Crystal & Symmetry & Case & Method & Remark & Mean density of states in a window of roughly ±0.4 eV centred on E$_F$ [states/eV per atom] \\
\hline
6R-TaSe$_2$ & R3m & Hf incorporated on the Ta sublattice ($\mathrm{Hf_{Ta}}$) (site 2 of 2), with 12.5% hafnium & r2SCAN+rVV10 & doubtful: the cells may differ in a second way, such as a distortion that only some of them made, so their differences needn't come from the stated change & 0.466 \\